Q: What does r2SCAN meta-GGA give for AlB2-type TiB2?
A: The crystal density is 4.52 g/cm³, the decomposition energy ΔEd (compound minus competing phases) is -258 meV per atom, the energy of cohesion is 6.80 eV per atom and the DOS at the Fermi level is 0.12 per eV per atom.
When it is measured, the density is 4.5 g/cm³ (hexagonal, hP3) and the cohesive energy is 445 kcal/mol (derived from the formation enthalpy).